NbO-type tungsten mononitride
functional: PBEsol
remark: without LO-TO splitting
highest zone-center phonon frequency: 619 cm-1

LiMgPtSn in F-43m
functional: PBEsol
remark: without LO-TO splitting
highest zone-center phonon frequency: 346 cm-1

Heusler Co₂MnGe, -1.5% biaxial strain in the (001) plane
functional: HSE06
remark: without LO-TO splitting
highest zone-center phonon frequency: 286 cm-1

SnCoSb in F-43m, no. 216
functional: PET-OMat-S (machine-learned potential)
remark: without LO-TO splitting
highest zone-center phonon frequency: 162 cm-1